Computed values

Formula, System, Theory, Remark, Result
amorphous SiO₂ with a surface OH density of 4.1 nm⁻², "band of the antisymmetric C-H stretch of CH3 bonded to N (the lower in wavenumber of 2 such; 2 modes per cell) at the reacting site before the step (O)2Hf(NEtMe)2* + H2O → (O)2Hf(NEtMe)(OH)* + HNEtMe (earlier: Hf(NEtMe)4 binds at O-H and loses NEtMe as HNEtMe, then the grafted group loses NEtMe as HNEtMe to another O-H), 1.5 nm² supercell", r2SCAN+rVV10, "such values missed their lab check in r2SCAN+rVV10; one small patch, and a learned potential made the glass", position of the band's lowest-lying mode in the harmonic approximation 2980 cm-1; ν̃_harm of the band's highest-wavenumber component 3013 cm-1; ω_harm for an E-field along the surface normal 3013 cm-1; harmonic frequency for in-plane polarization 2984 cm-1
"OH/NH-terminated β-Si₃N₄(0001) (6.0 OH nm⁻², 6.0 NH nm⁻²)", "band of the Si-O stretch of OH bonded to Si (mixed with the antisymmetric Si-N stretch of NH bonded to two Si; the lower in wavenumber of 2 such; 6 modes per cell), 1.5 nm² supercell", r2SCAN+rVV10, such values missed their lab check in r2SCAN+rVV10, position of the band's lowest-lying mode in the harmonic approximation 880 cm-1; ν̃_harm of the band's highest-wavenumber component 886 cm-1